Computed values

compound & symmetry & case & method & remark & result \\
\hline
orthorhombic N4 O1 Ti5(0 0 1) surface & Immm & - & r2SCAN & - & surface energy 1.83 J/m² \\
TbZnSbO & P4/nmm & - & HSE06 & 4f levels left out & calculated band gap 0.84 eV \\
kesterite-type Ag2ZnGeS4 & - & - & r²SCAN's bands fitted to HSE06's (with spin-orbit coupling) & - & band gap of the bands used, in HSE06 with spin-orbit coupling 2.27 eV \\
tetragonal Cu2 Nb3 & I4/mmm & - & G0W0@r²SCAN & - & lifetime of electrons at 2 eV by G0W0 7.1 fs; inelastic mean free path of electrons at 2 eV by G0W0 2.1 nm; inelastic mean free path of electrons at 5 eV by G0W0 0.6 nm; lifetime of holes at 2 eV by G0W0 6.3 fs; inelastic mean free path of holes at 2 eV by G0W0 1.62 nm \\
Cr3Si-type V$_3$Ni(1 0 0) surface & - & - & r2SCAN & - & surface energy 2.88 J/m² \\
cubic Ag6 Br8 Hg1 & Fm$\bar{3}$m & - & r2SCAN & - & density 6.39 g/cm³; energy above competing phases 5 meV/atom; cohesive energy 2.36 eV/atom \\
ZrSnO4 & Cmmm & - & r²SCAN+rVV10 & - & lattice thermal conductivity in its best direction at 300 K by the Boltzmann equation in r2SCAN 40.00 W/(m K); rise in the lattice thermal conductivity in r2SCAN with dispersion forces at 300 K with one isotope of each element 2.91 % \\
monoclinic Ag4 Ga1 & P2$_1$/m & spin-orbit: if heavy & isotropic Eliashberg theory in r²SCAN & - & superconducting temperature by isotropic Eliashberg theory in r2SCAN, with any correction for spin-orbit coupling 0.1 K \\